DFT results

| Compound | Space group | System | Theory | Remark | Result |
|---|---|---|---|---|---|
| Fe_6 cluster on the clean AlN(10-10) surface | - | prior to any reaction with the substrate | rev-vdW-DF2 | the same calculation in r2SCAN+rVV10 missed its lab check; a larger cell may hold a lower, longer shape; the flat form isn't level | energy of the heaped or upright form less the flat-lying form 0.11 eV |
| ceria (cerium(IV) oxide) | Fm-3m | V_O–Sc_Ce complex, charge +1, atom: O with 1 Sc at 2.25 Å and 3 Ce at 2.26 to 2.50 Å, 2.3 Å from the defect | HSE06 ΔSCF on r2SCAN geometries | such values missed their lab check | core-level O 1s binding-energy shift (relative to the perfect crystal) -0.09 eV |
| S_Si–H complex near the Si(001)/Si4O5N2 interface | - | at a depth of 2.9 Å in the Si from interface 1 | HSE06 hybrid DFT | one site in one model | net spin moment (charge state +1) 0.00 μB |
| tantalum disilicide | P6222 | freestanding 0.78-nm-thick (10-10)-oriented thin film, [0001] transport at 300 K, 11-atomic-layer slab with two Si-terminated surfaces, each cleaved 0.66 Å above the underlying Si layer | PBEsol on rescaled r2SCAN geometries | not checked against measurements | ballistic conductance per width 3.54 G₀/nm; ballistic conductance per cross-sectional area 0.352 ×10¹⁵ S/m²; ratio to the bulk's ballistic conductance per area 1.02; ratio to the bulk's conductivity (at the same constant relaxation time) 0.504 |
| Al-terminated Al3Ti(110) surface with one Al atom at 4.0 Å depth replaced by Ir | - | Ir moves off-site on relaxation | rev-vdW-DF2 | - | height of Ir above the clean surface's top atoms -3.91 Å; displacement of Ir from the lattice site 0.88 Å; distance from Ir to the nearest Al 2.47 Å; distance from Ir to the nearest Ti 2.69 Å; Bader charge of Ir -3.35 e; largest displacement of a host atom 0.23 Å |
| bare Au(111) | - | ordered monolayer of the phosphonic acid C2H7O3P (R-PO(OH)2 → RPO3H* + ½ H2, R = ethyl), 4.58 molecules per nm², 1 per cell | optB88-vdW on rev-vdW-DF2 geometries | not checked against measurements; noisy by about 0.05 eV; without the herringbone reconstruction | work function of the uncoated surface 5.46 eV |
| germanium-I | - | Be_Ge, at the measured lattice, charge -2, Td symmetry, local vibrational mode: the only one, 3-fold degenerate | r2SCAN meta-GGA | - | share of the mode's kinetic energy (on the defect's Be) 0.93 |
| α-gallium mononitride | - | Mn_Ga–B_Ga complex, charge +1, spin 3/2, about C1 symmetry, nucleus: N with 1 Mn at 1.88 Å and 3 Ga at 2.00 to 2.01 Å, 1.88 Å from the atom with the most spin | r2SCAN on HSE06 geometries | - | quadrupole coupling eQVzz/h of ¹⁴N 1.18 MHz; net spin on the atom (in its Voronoi cell) -0.043 electrons |